Computed values

| formula | space group | system | method | remark | result |
|---|---|---|---|---|---|
| TiCu4Be | R3m | - | DFT (r2SCAN) | - | density 7.35 g/cm³; energy above competing phases 24 meV/atom; cohesive energy 4.11 eV/atom; states at Fermi level 0.15 per eV per atom |
| CoBa2SbO6 | P63mc, #186 | - | r²SCAN+U | - | formation energy -2.25 eV per atom |
| Cs2CuAuO2 | Fmmm | - | hybrid DFT (HSE06) | - | calculated least direct gap 2.47 eV |
| Cs2InSnBr6 | P4/mmm | - | r²SCAN+rVV10 | - | net magnetic moment 0.00 μB per atom |
| CsCo2S3 | Cmcm | - | DFT (r2SCAN) | - | calculated band gap 0.00 eV |
| Mn2EuAs2 | P-3m1, #164 | - | DFT (r2SCAN) | the magnetic order is undecided | net magnetic moment 1.40 μB per atom |
| CdNa2Te2 | P-4m2, #115 | - | HSEsol | - | calculated band gap 2.10 eV |
| Sr2Cr(BO3)2 | C2/m | - | r²SCAN+rVV10 | - | formation energy -2.81 eV per atom |
| La2Se2S | Pnma | - | hybrid DFT (HSE06) | - | volume 27.2 Å³ per atom |
| NaVH4 | P4/mmm | no spin | DFT (r2SCAN) | - | calculated band gap 0.00 eV |
| RaBaHf2O6 | Fm-3m | - | hybrid DFT (HSE06) | without LO-TO splitting | highest zone-center phonon frequency 804 cm⁻¹ |
| MnCaF6 | R-3, #148 | element: Li | r²SCAN+U | - | mean binding energy of Li in the voids 4.26 eV per atom; mean voltage on filling with Li 4.26 V; swelling on filling with Li 6.3 %; Li atoms taken up per formula unit 1; energy above rivals once filled with Li 53 meV per atom |
| ZnNi2Co2O5 | R-3m | - | r²SCAN+U | - | bulk modulus 201 GPa; shear modulus 88 GPa; Young's modulus 230 GPa |
| Sc2Ca3C7 | I4/mmm, #139 | - | DFT (r2SCAN) | - | formation energy -0.21 eV per atom |
| GaNaOS | Pmc21, #26 | - | DFT (r2SCAN) | - | volume 18.3 Å³ per atom |
| KBiCdO4 | P21/m | - | r²SCAN+rVV10 | - | shear modulus 28 GPa; Young's modulus 72 GPa |